Calculated properties

Task: estimate the BEEF-vdW result for an In_{Pd} center (next to 2 Ga, 8 Pd and 2 Zr) in tetragonal ZrPd₆Ga [#123] (1 in 24).
Answer: density of states within about 0.4 eV of the Fermi level 0.205 states/eV per atom

Q: What does HSE06 give for a neutral Vac_{Ga} center in monoclinic Sr₂AgGa [#11] (32-atom cell)?
A: The density of states within about 0.4 eV of the Fermi level is 0.563 states/eV per atom.

Task: estimate the BLYP result for a Pb_{Ag} center in monoclinic Pt₂AgB [#11] (1 in 8).
Answer: density of states within about 0.4 eV of the Fermi level 0.291 states/eV per atom

Task: estimate the LDA result for hexagonal Y₃Sc₃RhSi₂ [#189].
Answer: density of states within about 0.4 eV of the Fermi level 1.144 states/eV per atom

Task: estimate the r2SCAN result for a Sb_{Ti} center in hcp Ti (1 in 36).
Answer: density of states within about 0.4 eV of the Fermi level 1.151 states/eV per atom

Task: estimate the HSE06 result for a neutral Rh_{Ge} center (5-fold site) in tetragonal La₂Rh₄AlGe₃ [#115] (30-atom cell).
Answer: density of states within about 0.4 eV of the Fermi level 0.455 states/eV per atom

Task: estimate the optB86b-vdW result for trigonal Ta₂MoSi₂C₅ [#156].
Answer: density of states within about 0.4 eV of the Fermi level 0.429 states/eV per atom

Task: estimate the mBEEF result for Bi substituting for In (site 1 of 6) in AgIn6Au5Sn3 [P1] (1 in 12).
Answer: density of states within about 0.4 eV of the Fermi level 0.336 states/eV per atom

Task: estimate the PBEsol result for a neutral Pt vacancy (next to 3 Co, 4 Fe, 1 Ni and 4 Pt) in Fe3Co2Pt3Ni4 [Pm] (24-atom cell).
Answer: density of states within about 0.4 eV of the Fermi level 0.908 states/eV per atom, spin polarisation near the Fermi level -48.70 %, net spin moment of the cell 31.02 μB and largest spin moment on one atom 2.977 μB

Task: estimate the r2SCAN result for a neutral Ba_{Cu} center in tetragonal Ba₂CuO₂F₂ [#139] (35-atom cell).
Answer: density of states within about 0.4 eV of the Fermi level 0.086 states/eV per atom

Task: estimate the r2SCAN result for orthorhombic Sr₅MgZn₂ [#69].
Answer: density of states within about 0.4 eV of the Fermi level 1.066 states/eV per atom

Q: What does HSE06 give for In substituting for Al (2-fold site) in FeAl5 [I4/mcm] (1 in 40)?
A: The density of states within about 0.4 eV of the Fermi level is 0.400 states/eV per atom.

Q: What does HSE06 give for a Bi_{Se} center in trigonal ordered GeS₀.₅Se₀.₅ [#156] (1 in 9)?
A: The density of states within about 0.4 eV of the Fermi level is 0.097 states/eV per atom.

Task: estimate the PBEsol result for a neutral Ptᵢ center in filled skutterudite LaPt₄Ge₁₂ (34-atom cell).
Answer: density of states within about 0.4 eV of the Fermi level 0.360 states/eV per atom

Task: estimate the r2SCAN result for a Zn_{In} center (6-fold site) in hexagonal CaMg₆In₄ [#187] (1 in 12).
Answer: density of states within about 0.4 eV of the Fermi level 0.324 states/eV per atom

Q: What does HSE06 give for Ca2TiIr3 [P63/mmc]?
A: The density of states within about 0.4 eV of the Fermi level is 0.504 states/eV per atom.

Task: estimate the HSE06 result for trigonal ordered In₂.₅Al₀.₅N₂As [#156].
Answer: density of states within about 0.4 eV of the Fermi level 0.113 states/eV per atom

Q: What does PBEsol give for tetragonal Ba₂CuO₄ [#139] (remark: doubtful: the average over energy may be far from the value at the Fermi level itself, and can even change the other way)?
A: The density of states within about 0.4 eV of the Fermi level is 0.642 states/eV per atom.

Task: estimate the r2SCAN result for tetragonal W₂IrCo [#123].
Answer: density of states within about 0.4 eV of the Fermi level 0.522 states/eV per atom

Q: What does r2SCAN+rVV10 give for orthorhombic Mn₆B₂Si [#71]?
A: The density of states within about 0.4 eV of the Fermi level is 1.010 states/eV per atom.

Q: What does r2SCAN give for a neutral Vac_{Mo} center in monoclinic Mo₂Ru₃Si₃Ge₂ [#10] (30-atom cell)?
A: The density of states within about 0.4 eV of the Fermi level is 0.440 states/eV per atom.

Q: What does HSE06 give for a Rh_{Ni} center in B2 NiAl (1 in 16)?
A: The density of states within about 0.4 eV of the Fermi level is 0.281 states/eV per atom.

Q: What does rMS-RPBEl give for tetragonal Ti₈N₄O [#115]?
A: The density of states within about 0.4 eV of the Fermi level is 0.583 states/eV per atom.

Q: What does LDA give for hexagonal ordered Zr₂CSi₀.₅Sn₀.₅ [#187]?
A: The density of states within about 0.4 eV of the Fermi level is 0.368 states/eV per atom.

Q: What does PBEsol give for L21 MnRh₂Si?
A: The density of states within about 0.4 eV of the Fermi level is 0.545 states/eV per atom, the spin polarisation near the Fermi level is -9.16 %, the largest spin moment on one atom is 3.584 μB, the magnetocrystalline anisotropy (positive for an easy axis) is 0.000 meV/atom, the magnetocrystalline anisotropy per volume (positive for an easy axis) is 0.000 MJ/m³ and the orbital moment of the most magnetic element is 0.021 μB.

Task: estimate the PBEsol+SOC result for a neutral Vac_{Yb} center in C15 YbCo₂ (24-atom cell) (remark: 4f moments left out).
Answer: density of states within about 0.4 eV of the Fermi level 1.296 states/eV per atom, net spin moment of the cell 20.6 μB, largest spin moment on one atom 1.499 μB and largest orbital moment on one atom, in size 0.109 μB

Task: estimate the TM result for trigonal Co₂AlSi₂ [#164].
Answer: density of states within about 0.4 eV of the Fermi level 0.338 states/eV per atom

Q: What does r2SCAN+SOC give for a neutral Vac_{Pt} center (site 1 of 3) in tetragonal La₂Pt₄AlGe₃ [#115] (30-atom cell)?
A: The density of states within about 0.4 eV of the Fermi level is 0.487 states/eV per atom.

Q: What does HISS give for monoclinic TiVS₃ [#11] (remark: doubtful: the cells may be in different spin or electronic states, so their differences needn't come from the stated change)?
A: The density of states within about 0.4 eV of the Fermi level is 0.386 states/eV per atom.

Task: estimate the PBEsol result for a Cd_{Zn} center in hexagonal ScPd₂Zn₃ [#191] (1 in 18).
Answer: density of states within about 0.4 eV of the Fermi level 0.544 states/eV per atom

Task: estimate the LDA result for trigonal RuRh₄Pt₇ [#164].
Answer: density of states within about 0.4 eV of the Fermi level 1.455 states/eV per atom

Q: What does r2SCAN+SOC give for a neutral Bᵢ center in orthorhombic MgRh₃B [#38] (30-atom cell)?
A: The density of states within about 0.4 eV of the Fermi level is 0.569 states/eV per atom.